Computed values

amorphous mixed oxide of indium, gallium and zinc in the atomic proportions 3:1:1, O atom (bonded to 3 In and 1 Ga at 1.95 to 2.25 Å), no defects, quench #4; HSE06 on r²SCAN geometries (remark: such values missed their lab check; a learned potential made the glass); electric quadrupole coupling constant C_Q of the O-17 nucleus 2.66 MHz
hydroxylated (-111) surface of monoclinic HfO2 with 2.3 terminal and 2.3 bridging OH groups per nm², N atom (in C10H31N5Ta; bonded to H, 2 C and Ta; donating an H bond to O) of reacted Ta(NMe2)5 (turned into C10H31N5Ta (with H from the slab, on Hf and O)), surface coverage 0.76 nm⁻²; r²SCAN ΔSCF on r²SCAN+rVV10 geometries (remark: its lab check passed, but had no case like this; other products may be lower); N 1s core-electron binding energy (CEBE) from the adsorbate-free substrate's vacuum level on a scale anchored to one measured line 404.62 eV
amorphous WO3 with 4.1 OH per nm² (a model of tungsten's native oxide), inhibitor layer of trimethoxy(propyl)silane (bound by Si(nPr)(OMe)3 + H* → SiC5H13O2* + CH4O), 1.46 nm² cell; HSE06-D3(BJ)//r²SCAN+rVV10 (remark: r2SCAN+rVV10 missed its lab check on layers' densities and losses; one patch of a glass that a learned potential made); ΔE per molecule added, θ = 0 → 0.7 nm⁻² -0.95 eV; ΔE per molecule added, θ = 0.7 → 1.4 nm⁻² -0.78 eV; ΔE per molecule added, θ = 1.4 → 2 nm⁻² -0.70 eV; ΔE per molecule added, θ = 2 → 2.7 nm⁻² 0.10 eV
amorphous SiO2 surface with an OH density of 4.1 nm⁻², phenol adsorbed, 1.45 nm² surface unit cell; transition-state theory on r²SCAN+rVV10 (remark: not checked against measurements; one patch of a glass that a learned potential made; the reference surface relaxed to a lower form; the slab has a lower form); kB T² d ln k_des/dT for molecular desorption at 250 °C 1.04 eV; log10 A (s⁻¹), molecular desorption, 250 °C 18.1; log10 k_des (k_des in s⁻¹) for desorption of the intact molecule at 150 °C 5.8; log10 k_des (k_des in s⁻¹) for desorption of the intact molecule at 250 °C 8.2; log10 k_des (k_des in s⁻¹) for desorption of the intact molecule at 350 °C 9.8; log10 k_des (k_des in s⁻¹) for desorption of the intact molecule at 450 °C 10.9
SiHCH2CHCH2 adsorbed on Si-terminated NiSi2(111); r²SCAN+rVV10//rev-vdW-DF2 (remark: the same calculation in rev-vdW-DF2 missed its lab check); formation energy relative to CH4(g), SiH4(g) and H2(g) 1.85 eV
low-density amorphous structure of InGaZnO4 at 5.24 grams per cubic centimetre, Ga atom (bonded to 4 O; 2.70 Å from the defect) at an O vacancy holding one H (charge -1; as H on metal; the missing O was bonded to 2 In and 1 Ga; nearest metals In at 1.6 Å, In at 2.0 Å, In at 2.9 Å, In at 3.5 Å and Ga at 3.5 Å); HSE06 on r²SCAN geometries (remark: such values missed their lab check; a learned potential made the glass; metals trap two of the electrons, and in HSE06 such forms are almost never as stable as charge +1); ⁷¹Ga quadrupolar coupling constant C_Q 9.3 MHz
aqueous conversion of [CuBr(H2O)3] (distorted tetrahedral, singlet) to [CuBr(H2O)2] (T-shaped, singlet), reaction balanced with liquid water; LC-ωPBE-D3(BJ)/SMD//B3LYP-D4 with no outer waters (remark: not checked against measurements); standard free energy change ΔG° at 25 °C -14.0 kJ mol⁻¹
one Ne atom on free-standing pristine hexagonal bilayer SiO2, at the transition state for passing through; HSE06-D3(BJ) on r²SCAN+rVV10 geometries; calculated electronic bandgap at the Gamma point (periodic sheet, 84 atoms) 7.36 eV
Mo2N (I41/amd), Au migration by the vacancy mechanism, on Mo's site, paired with a vacancy of Mo; RPBE on r²SCAN geometries (remark: the same calculation in r2SCAN missed its lab check; the host's order may not be its lowest; the perfect host can distort, which makes this less sure; the ideal crystal is unstable in this method; may not be converged with the cell's size); extrinsic diffusion activation energy (fixed vacancy concentration) 2.34 eV
clean TiN(100), MoF6 adsorbed on a full inhibitor layer of butanal (bound by butanal → C4H7O* + ½ H2; 5.6 per nm²), 1.78 nm² surface unit cell; r²SCAN+rVV10 (remark: not checked against measurements; it binds more strongly between the inhibitors; the adsorbed precursor is ionized, so this holds only at about one per cell); molecular ΔE_ads (negative for binding) -1.33 eV
tetragonal P42/nmc Hf0.5Zr0.5O2 with Ce substituting 6.25% of the cations, in-plane cell vectors of the polar phase's (111) plane scaled by +3% biaxial strain, own orientation of lowest energy, one special quasi-random Hf15Zr15Ce2O64 cell; HSE06 on r²SCAN+rVV10 geometries (remark: not checked against measurements; the tetragonal cell is distorted, and is tetragonal only on average); highest occupied level relative to that of the polar Pca2_1 film, aligned at the anions -0.07 eV; conduction-band offset relative to the polar Pca21 film (anion-aligned) 0.01 eV
H3O⁺-assisted aqueous reaction of HF with the low-k SiOCH model cluster Si(CH3)2(OH)-OSi(OH)3 that breaks the Si–O bond, direct reaction with 1 M pre-associated etchant without forming an adduct, 3 extra explicit solvent waters; B3LYP-D4/C-PCM (remark: this method missed its lab check; a lower path may exist); ΔG at 25 °C from the lower to the upper of the two points defining the ωB97M-V barrier 85.5 kJ mol⁻¹